First-principles data

DFT (LDA) gives Al substituting for Hg in Cs2HgS2 (P21/c) (1 in 6) (remark: doubtful: it includes the strain energy of another functional's geometry) an energy of substitution of 0.38 eV.

PW91 predicts that Ga4AlSb5 (R3m) (remark: doubtful: it includes the strain energy of another functional's geometry) has a ΔE_f of -0.16 eV/atom.

DFT-r2SCAN predicts that the alpha-zirconium(10-10) surface (film thickness 8.3 Å) (remark: doubtful: it includes the strain energy of another functional's geometry) has a surface formation energy of 2.00 J/m². In the lab, Zr (α (hcp), P63/mmc) shows a mean surface energy of 1.9 J/m².

DFT-PBEsol predicts that the WGeSi(1 0 0) surface (I4mm) (film thickness 9.8 Å) has a surface formation energy of 2.58 J/m².